DFT results

Crystal  Symmetry  System  Theory  Remark  Result
ordered Hf₀.₅Zr₀.₅O₂  #65  Wᵢ  DFT (r2SCAN)  -  Bader charge of the W atom in charge state +6 3.11 e; Bader charge of the W atom in charge state +5 2.76 e; Bader charge of the W atom in charge state +2 1.64 e; Bader charge of the W atom in charge state +1 1.27 e; Bader charge of the W atom in charge state 0 0.97 e; Bader charge of the W atom in charge state -2 0.30 e
hexagonal La₂O₃  -  Wᵢ  DFT (r2SCAN)  -  Bader charge of the W atom in charge state +6 3.11 e; Bader charge of the W atom in charge state +4 2.37 e; Bader charge of the W atom in charge state +2 1.70 e; Bader charge of the W atom in charge state +1 1.27 e; Bader charge of the W atom in charge state 0 0.98 e
ZnInGaO₄  #160  W_Ga  DFT (r2SCAN)  -  Bader charge of the W atom in charge state +3 3.05 e; Bader charge of the W atom in charge state +2 2.73 e
tetragonal BaTiO3  P4mm  W on Ba's site  DFT (r2SCAN)  the perfect host is probably unstable at 0 K  Bader charge of the W atom in charge state +4 3.06 e; Bader charge of the W atom in charge state +3 2.67 e; Bader charge of the W atom in charge state +2 2.32 e